We ran DFT (r2SCAN) on V2PtC (space group R-3m) and found that its states at the Fermi level is 0.56 per eV per atom.

When Zn₂Au₈Ti (space group C2/m, no. 12) is calculated with DFT (r2SCAN), the states at the Fermi level is 0.39 per eV per atom.

When Ga₁₂FeY₄ (space group Im3̄m, no. 229) is calculated with DFT (r2SCAN), the states at the Fermi level is 0.26 per eV per atom.

We ran DFT (r2SCAN) on Ga₄ZnAg₃Ca₂ (space group P4̄m2, no. 115) and found that its states at the Fermi level is 0.42 per eV per atom.

When Hf2Co3Ru (space group P63/mmc) is calculated with DFT (r2SCAN), the states at the Fermi level is 0.70 per eV per atom.

We ran DFT (r2SCAN) on Al₃CuCa₃Si₂ (space group P6̄2m, no. 189) and found that its states at the Fermi level is 0.22 per eV per atom.

When Nb₂BP (space group P6₃/mmc, no. 194) is calculated with DFT (r2SCAN), the states at the Fermi level is 0.27 per eV per atom.

We ran DFT (r2SCAN) on ZrIr6Ga5 (space group Cmmm) and found that its states at the Fermi level is 0.23 per eV per atom.

When Ca3Bi2Sb (space group P63/mcm) is calculated with r²SCAN+rVV10, the states at the Fermi level is 0.27 per eV per atom.

When Mg3Rh2Pt (space group P4/mmm) is calculated with DFT (r2SCAN), the states at the Fermi level is 0.38 per eV per atom.

We ran DFT (r2SCAN) on Ir₂MgGe (space group P4/mmm, no. 123) and found that its states at the Fermi level is 0.31 per eV per atom.

When PtCoTi (space group Cmcm, no. 63) is calculated with DFT (r2SCAN), the states at the Fermi level is 0.54 per eV per atom.

When GaCuPtHf (space group F4̄3m, no. 216) is calculated with DFT (r2SCAN), the states at the Fermi level is 0.30 per eV per atom.

We ran DFT (r2SCAN) on ScAlSi (space group Pnma) and found that its states at the Fermi level is 0.30 per eV per atom.

When Sn₂MnRbBr₈ (space group P1̄, no. 2) is calculated with r²SCAN+U+rVV10, the states at the Fermi level is 0.16 per eV per atom.

We ran DFT (r2SCAN) on Al₂Cu₅Fe (space group P4/mmm, no. 123) and found that its states at the Fermi level is 0.34 per eV per atom.

When Sn₂ZrSc₃ (space group Cmmm, no. 65) is calculated with DFT (r2SCAN), the states at the Fermi level is 0.57 per eV per atom.

We ran DFT (r2SCAN) on Zn₂IrRh₃ (space group P4/mmm, no. 123) and found that its states at the Fermi level is 0.82 per eV per atom.

When Ba4IrAg (space group C2/c) is calculated with DFT (r2SCAN), the states at the Fermi level is 0.39 per eV per atom.

We ran r²SCAN+rVV10 on Tl3Pu2ZrS6 (space group C2/m) and found that its states at the Fermi level is 0.44 per eV per atom.

When Pt₃Sr₅Ba (space group P2/m, no. 10) is calculated with DFT (r2SCAN), the states at the Fermi level is 0.30 per eV per atom.

We ran DFT (r2SCAN) on Cu₂Mg₄Ca (space group P4₂/mnm, no. 136) and found that its states at the Fermi level is 0.39 per eV per atom.

When Ga₆Fe₆Tm (space group Immm, no. 71) is calculated with DFT (r2SCAN), the states at the Fermi level is 0.39 per eV per atom.

When VNb₂Ge₆ (space group C222, no. 21) is calculated with DFT (r2SCAN), the states at the Fermi level is 0.37 per eV per atom.

We ran DFT (r2SCAN) on hP16-WB₃ (space group P6₃/mmc, no. 194) and found that its states at the Fermi level is 0.062 per eV per atom.

We ran DFT (r2SCAN) on Cu₂LaCa (space group P2₁/m, no. 11) and found that its states at the Fermi level is 0.63 per eV per atom.

We ran DFT (r2SCAN) on Zn₂Ni₆B (space group Fm3̄m, no. 225) and found that its states at the Fermi level is 0.84 per eV per atom.

When SrSc2Pt3 (space group P4/mmm) is calculated with DFT (r2SCAN), the states at the Fermi level is 0.53 per eV per atom.

When Zr2IrSi2 (space group C2/m) is calculated with DFT (r2SCAN), the states at the Fermi level is 0.45 per eV per atom.

We ran DFT (r2SCAN) on Rh₄Pt₃SrO₁₂ (space group Im3̄, no. 204) and found that its states at the Fermi level is 0.27 per eV per atom.

When LuLaO₂ (space group R3̄m, no. 166) is calculated with DFT (r2SCAN), the states at the Fermi level is 0.16 per eV per atom.

We ran DFT (r2SCAN) on NbTiHf₂C₄ (space group P2/m, no. 10) and found that its states at the Fermi level is 0.21 per eV per atom.